With HSE06-D3(BJ)//r2SCAN+rVV10, we obtain for the reaction Al(tfac)2* + F* + Htfac(g) → Al(tfac)3* + HF(g) (tfac = trifluoroacetylacetonate) at the added Al atom (originally bonded to 5 F) on α-AlF₃(011̄2) + 1 AlF₃ (lateral cell area of 1.92 nm²) (remark: not checked against measurements; a state may be metastable) a reaction energy of the ligand's uptake of -0.08 eV. With ωB97M-V//r2SCAN+rVV10, we obtain for the reaction Sc(OiPr)2* + F* + iPrOH(g) → Sc(OiPr)3* + HF(g) at a top Sc atom (originally bonded to 5 F) on ScF₃(100) at its fivefold site (lateral cell area of 1.62 nm²) (remark: not checked against measurements; a state may be metastable; includes a rearrangement of the surface) a reaction energy of the ligand's uptake of 0.73 eV. Calculations on the reaction Hf* + F* + SiCl4(g) → HfCl* + SiFCl3(g) at a top Hf atom (originally bonded to 6 F) on HfF₄ surface with (1̄11) orientation (lateral cell area of 1.78 nm²) with HSE06-D3(BJ)//r2SCAN+rVV10 (remark: not checked against measurements) yield a reaction energy of the ligand's uptake of -0.30 eV. Calculations on the reaction Pd* + PEt3(g) → Pd(PEt3)* at a top Pd atom (originally bonded to 4 Cl) on alpha-PdCl₂(110) (lateral cell area of 1.55 nm²) with HSE06-D3(BJ)//r2SCAN+rVV10 (remark: not checked against measurements) yield a reaction energy of the ligand's uptake of -1.66 eV. With r2SCAN+rVV10, we obtain for the reaction Cd* + F* + Zn(C2H5)2(g) → Cd(C2H5)* + ZnF(C2H5)(g) at a top Cd atom (originally bonded to 7 F) on CdF₂ surface with (111) orientation (lateral cell area of 1.50 nm²) (remark: not checked against measurements; a state may be metastable) a reaction energy of the ligand's uptake of 0.86 eV. With RPBE//r2SCAN+rVV10, we obtain for the reaction Ga* + F* + CH3OH(g) → Ga(OCH3)* + HF(g) at a top Ga atom (originally bonded to 6 F) on six-coordinated surface site of GaF₃(011̄2) (lateral cell area of 2.01 nm²) (remark: not checked against measurements; a state may be metastable) a reaction energy of the ligand's uptake of 0.07 eV. Calculations on the reaction Zr(NMe2)* + F* + Ga(NMe2)3(g) → Zr(NMe2)2* + GaF(NMe2)2(g) at a top Zr atom (originally bonded to 6 F) on ZrF₄(1̄11) in the β phase (lateral cell area of 1.80 nm²) with r2SCAN+rVV10 (remark: not checked against measurements; a state may be metastable) yield a reaction energy of the ligand's uptake of 0.54 eV. With ωB97M-V//r2SCAN+rVV10, we obtain for the reaction Hf* + F* + Zn(C2H5)2(g) → Hf(C2H5)* + ZnF(C2H5)(g) at a top Hf atom (originally bonded to 6 F; already out on the surface, 6.3 Å from its lattice site) on fluorinated m-HfO₂(1̄11), F areal density 18.3 × 10¹⁴ cm⁻² (1.31 nm² supercell with the surface rebuilt) (remark: not checked against measurements; the surface has many rebuilt forms, and lower ones may exist; the surface is metastable, as it has a lower form) a reaction energy of the ligand's uptake of 1.06 eV. With rev-vdW-DF2//r2SCAN+rVV10, we obtain for the reaction Zn* + DME(g) → Zn(DME)* (DME = 1,2-dimethoxyethane) at a top Zn atom (originally bonded to 5 F) on ZnF₂ surface with (110) orientation (lateral cell area of 1.65 nm²) (remark: not checked against measurements) a reaction energy of the ligand's uptake of -1.69 eV. Calculations on the reaction Co* + PEt3(g) → Co(PEt3)* at the added Co atom (originally bonded to 4 Cl) on CoCl₂(101̄4) with a single CoCl₂ unit added (lateral cell area of 1.49 nm²) with HSE06-D3(BJ)//r2SCAN+rVV10 (remark: not checked against measurements) yield a reaction energy of the ligand's uptake of -2.31 eV. Calculations on the reaction Zr(NMe2)* + F* + Ga(NMe2)3(g) → Zr(NMe2)2* + GaF(NMe2)2(g) at a top Zr atom (originally bonded to 6 F) on ZrF₄ (amorphous) (lateral cell area of 1.39 nm²) with HSE06-D3(BJ)//r2SCAN+rVV10 (remark: not checked against measurements; a state may be metastable; one site of one small amorphous model) yield a reaction energy of the ligand's uptake of 0.37 eV. With RPBE//r2SCAN+rVV10, we obtain for the reaction Si(HCOO)* + HCOOH(g) → Si(HCOO)2* + H* (on O) at a top Si atom (originally bonded to 4 O) on amorphous SiO₂ with 1.4 free OH per nm² (lateral cell area of 1.45 nm²) (remark: not checked against measurements; a state may be metastable; another Si also takes a fifth neighbour, which the equation doesn't show; one patch of a glass that a learned potential made; the site is in a strained three-membered ring; the surface is metastable, as it has a lower form) a reaction energy of the ligand's uptake of 0.03 eV. With RPBE//r2SCAN+rVV10, we obtain for the reaction Sn(C2H5)* + F* + C2H6(g) → Sn(C2H5)2* + HF(g) at a top Sn atom (originally bonded to 5 O and 1 F) on fluorinated rutile SnO₂(110) (9.3 F/nm²) (lateral cell area of 1.29 nm²) (remark: not checked against measurements; a state may be metastable; sensitive to the slab's thickness) a reaction energy of the ligand's uptake of 2.19 eV. With r2SCAN+rVV10, we obtain for the reaction In* + en(g) → In(en)* (en = ethylenediamine) at a top In atom (originally bonded to 6 F) on InF₃ surface with (011̄2) orientation (lateral cell area of 1.17 nm²) (remark: not checked against measurements) a reaction energy of the ligand's uptake of -2.52 eV. Calculations on the reaction Ti(dmae)2* + Hdmae(g) → Ti(dmae)3* + H* (on O) (dmae = 2-dimethylaminoethoxide) at a top Ti atom (originally bonded to 5 O) on bare rutile TiO2(110) (1.15 nm² cell) with rev-vdW-DF2//r2SCAN+rVV10 (remark: not checked against measurements; a state may be metastable; crowded by its periodic images; sensitive to the slab's thickness) yield a reaction energy of the ligand's uptake of -1.20 eV. With r2SCAN+rVV10, we obtain for the reaction MgCl2* + N2H4(g) → MgCl2(N2H4)* at a top Mg atom (originally bonded to 5 O) on bare MgO(100) (1.41 nm² cell) (remark: not checked against measurements; a state may be metastable) a reaction energy of the ligand's uptake of -1.16 eV. Calculations on the reaction Ca* + F* + HI(g) → CaI* + HF(g) at a top Ca atom (originally bonded to 7 F) on CaF₂ surface with (111) orientation (lateral cell area of 1.52 nm²) with RPBE//r2SCAN+rVV10 (remark: not checked against measurements) yield a reaction energy of the ligand's uptake of 0.12 eV. Calculations on the reaction Sn(tfac)2* + F* + Htfac(g) → Sn(tfac)3* + HF(g) (tfac = trifluoroacetylacetonate) at a top Sn atom (originally bonded to 6 F) on SnF4(001) (1.65 nm² cell) with HSE06-D3(BJ)//r2SCAN+rVV10 (remark: not checked against measurements; a state may be metastable; crowded by its periodic images) yield a reaction energy of the ligand's uptake of 0.61 eV. Calculations on the reaction Sr* + F* + CF3COOH(g) → Sr(CF3COO)* + HF(g) at a top Sr atom (originally bonded to 7 F) on SrF₂ surface with (111) orientation (lateral cell area of 1.29 nm²) with RPBE//r2SCAN+rVV10 (remark: not checked against measurements) yield a reaction energy of the ligand's uptake of 0.33 eV. Calculations on the reaction Pb(NMe2)* + F* + Ga(NMe2)3(g) → Pb(NMe2)2* + GaF(NMe2)2(g) at a top Pb atom (originally bonded to 7 F) on PbF₂(111) in the β phase (lateral cell area of 1.35 nm²) with rev-vdW-DF2//r2SCAN+rVV10 (remark: not checked against measurements; may include a rearrangement of the surface) yield a reaction energy of the ligand's uptake of 0.74 eV. With r2SCAN+rVV10, we obtain for the reaction Ga(dmae)* + Hdmae(g) → Ga(dmae)2* + H* (on O) (dmae = 2-dimethylaminoethoxide) at a top Ga atom (originally bonded to 3 O) on pristine β-Ga₂O₃(010) (lateral cell area of 1.37 nm²) (remark: not checked against measurements; the surface is metastable, as it has a lower form) a reaction energy of the ligand's uptake of -3.14 eV. Calculations on the reaction Al* + F* + Si(CH3)3(OCH3)(g) → Al(OCH3)* + SiF(CH3)3(g) at a top Al atom (originally bonded to 3 F and 3 O) on fluorinated alpha-Al₂O₃(0001), 10.2 F/nm² (1.37 nm² supercell with the surface rebuilt) with rev-vdW-DF2//r2SCAN+rVV10 (remark: not checked against measurements; the surface has many rebuilt forms, and lower ones may exist) yield a reaction energy of the ligand's uptake of -0.99 eV. With HSE06-D3(BJ)//r2SCAN+rVV10, we obtain for the reaction Cu* + Cl* + Hdmae(g) → Cu(dmae)* + HCl(g) (dmae = 2-dimethylaminoethoxide) at a top Cu atom (originally bonded to 4 Cl) on CuCl₂ surface with (001) orientation (lateral cell area of 1.67 nm²) (remark: not checked against measurements; a lower magnetic state may exist) a reaction energy of the ligand's uptake of 0.28 eV. With rev-vdW-DF2//r2SCAN+rVV10, we obtain for the reaction Hf* + F* + H2(g) → HfH* + HF(g) at a top Hf atom (originally bonded to 6 F) on HfOF₂ (amorphous) (lateral cell area of 1.39 nm²) (remark: not checked against measurements; one site of one small amorphous model) a reaction energy of the ligand's uptake of 2.12 eV. Calculations on the reaction La* + dmpe(g) → La(dmpe)* (dmpe = 1,2-bis(dimethylphosphino)ethane) at a top La atom (originally bonded to 8 Cl) on LaCl₃ surface with (101̄0) orientation (lateral cell area of 1.96 nm²) with ωB97M-V//r2SCAN+rVV10 (remark: not checked against measurements) yield a reaction energy of the ligand's uptake of -2.28 eV. Calculations on the reaction Ba(OCH3)* + F* + CH3OH(g) → Ba(OCH3)2* + HF(g) at a top Ba atom (originally bonded to 7 F) on BaF₂ surface with (111) orientation (lateral cell area of 1.48 nm²) with rev-vdW-DF2//r2SCAN+rVV10 (remark: not checked against measurements) yield a reaction energy of the ligand's uptake of 0.85 eV. Calculations on the reaction NiCl2* + PMe3(g) → NiCl2(PMe3)* at a top Ni atom (originally bonded to 5 O) on pristine NiO(100) surface (lateral cell area of 1.38 nm²) with rev-vdW-DF2//r2SCAN+rVV10 (remark: not checked against measurements) yield a reaction energy of the ligand's uptake of -1.66 eV. With rev-vdW-DF2//r2SCAN+rVV10, we obtain for the reaction Hf(SCH3)3* + Cl* + CH3SH(g) → Hf(SCH3)4* + HCl(g) at a top Hf atom (originally bonded to 4 O and 3 Cl) on chlorinated monoclinic HfO₂(1̄11) surface at a Cl coverage of 9.2 nm⁻² (lateral cell area of 1.31 nm²) (remark: not checked against measurements; includes the strain of a crowded layer; may include a rearrangement of the surface) a reaction energy of the ligand's uptake of 0.61 eV. With HSE06-D3(BJ)//r2SCAN+rVV10, we obtain for the reaction Fe* + F* + Hhfac(g) → Fe(hfac)* + HF(g) at a top Fe atom (originally bonded to 5 F) on FeF₃(011̄2) at its fivefold site (lateral cell area of 1.33 nm²) (remark: not checked against measurements) a reaction energy of the ligand's uptake of -0.44 eV. With HSE06-D3(BJ)//r2SCAN+rVV10, we obtain for the reaction Al* + F* + Zn(C2H5)2(g) → Al(C2H5)* + ZnF(C2H5)(g) at a top Al atom (originally bonded to 3 N and 3 F) on AlN(0001) with three F for every four top Al atoms (lateral cell area of 1.33 nm²) (remark: not checked against measurements; the polar slab has an unscreened field) a reaction energy of the ligand's uptake of 0.25 eV. Calculations on the reaction YBr* + F* + SiBr4(g) → YBr2* + SiFBr3(g) at a top Y atom (originally bonded to 8 F) on YF₃ surface with (010) orientation (lateral cell area of 1.66 nm²) with rev-vdW-DF2//r2SCAN+rVV10 (remark: not checked against measurements) yield a reaction energy of the ligand's uptake of -0.34 eV. With rev-vdW-DF2//r2SCAN+rVV10, we obtain for the reaction In* + N2H4(g) → In(N2H4)* at a top In atom (originally bonded to 3 O and 3 F) on fluorinated bixbyite In2O3(111), with 3.4 F per nm² (1.78 nm² cell) (remark: not checked against measurements; a state may be metastable) a reaction energy of the ligand's uptake of -0.83 eV.